AlU2 [P6/mmm]; r2SCAN meta-GGA; spin polarisation of the current, negative for the minority spin 0.00 %; lowest plasma frequency of any direction 4.37 eV; highest plasma frequency of any direction 5.31 eV; resistivity times mean free path 8.5 10⁻¹⁶ Ω m²; resistivity times mean free path, along the best axis 5.3 10⁻¹⁶ Ω m²; resistivity times mean free path, along the worst axis 12.0 10⁻¹⁶ Ω m²